Computed values

unsupported (-111) nanosheet comprising 6 cationic layers of m-ZrO2 (P21/c), 2 H2O per side, doping 1 Sr_Zr and 1 V_O per 44 Å² cell, dopants in the top cation layer; r²SCAN on r²SCAN+rVV10 geometries (remark: not checked against measurements; includes a lasting rearrangement of the host; sensitive to the arrangement of H); doping-induced shift of the dopant-side vacuum level relative to the far-side vacuum level -0.85 eV
a free-standing (111) film of 6 cation layers cut from polar orthorhombic (Pca21) ZrO2, polar axis c, 1×2 cell, with 2 × (OH⁻ added on the positive face and H⁺ added on the negative face), doped with 2 La for Zr and 1 O vacancy per 92 Å² cell, dopants in the outermost cation layer at the polarization's positive face; LDA on r²SCAN+rVV10 geometries (remark: not checked against measurements; sensitive to the arrangement of H); ΔE_vac(doped) − ΔE_vac(undoped) with ΔE_vac taken as positive minus negative polar face -0.16 eV